{"compound": "the reaction Ir(MeCp)(chd)* → Ir(MeCp)* + chd* on Ir(211) precovered with 1.6 (MeCp) per nm²", "system": "1.82 nm² cell, chd: 1,3-cyclohexadiene", "method": "RPBE//rev-vdW-DF2", "remark": "the clean surface's value is doubtful", "change in transition-state energy from the clean surface, with both energies relative to the gas [eV]": 3.57}
{"compound": "the reaction Rh(acac)(cod)* → Rh(acac)* + cod* on Rh(211) precovered with 11.2 B per nm²", "system": "1.78 nm² cell, acac: acetylacetonate, cod: 1,5-cyclooctadiene", "method": "optB88-vdW//rev-vdW-DF2", "remark": "the same calculation in rev-vdW-DF2 missed its lab check on clean surfaces' barriers; the barrier may be far too high, as the path may not begin at the reactant's lowest pose; the clean surface was searched harder than the layer; DFT didn't follow the whole path; it binds differently on the clean surface", "change in transition-state energy from the clean surface, with both energies relative to the gas [eV]": 0.72}
{"compound": "reaction Ru(chd)(CO)3* → Ru(cyclo[CH2CHCHCHCHCH])(CO)3* + H* on Al-terminated RuAl(100) precovered with 1.2 chd per nm²", "system": "1.61 nm² cell, chd: 1,3-cyclohexadiene", "method": "r2SCAN+rVV10//rev-vdW-DF2", "remark": "the same calculation in rev-vdW-DF2 missed its lab check on clean surfaces' barriers; it binds differently on the clean surface", "change in transition-state energy from the clean surface, with both energies relative to the gas [eV]": 0.56}
{"compound": "HI* → H* + I* on CH₂CHCHCH₂-precovered Ru(0001) (2.0 CH₂CHCHCH₂/nm²)", "system": "1.02 nm² cell", "method": "rev-vdW-DF2", "remark": "this method missed its lab check on clean surfaces' barriers; the clean surface's value is doubtful", "change in transition-state energy from the clean surface, with both energies relative to the gas [eV]": 0.20}